Simulation summary

| Compound | System | Theory | Remark | Result |
|---|---|---|---|---|
| Si-I | scandium at a substitutional site, charge 0, spin 1/2, about Cs symmetry, nucleus: Si with 4 Si at 2.32 to 2.36 Å, 2.32 Å from the atom with the most spin, mean of 2 alike | PBEsol on HSE06 geometries | sensitive to the k-mesh; rough, as it's sensitive to the k-mesh; the isotropic part lacks core polarization | isotropic ²⁹Si hyperfine parameter A_iso -0.66 MHz; axial component b of the ²⁹Si hyperfine tensor (A∥ = a + 2b) -2.35 MHz |
| the aqueous reaction Si(OH)2(OSiH3)(CH2CH3) + H3PO4 → Si(OH)2(CH2CH3)(OP(O)(OH)2) + SiH3(OH) | undissociated molecules at 1 mol/L in pure water, no explicit solvent | DLPNO-CCSD(T)/CBS//B3LYP-D4 plus ωB97M-V/SMD solvation | checked against only a few measurements | Gibbs free energy of reaction at 25 °C 7.6 kJ mol⁻¹ |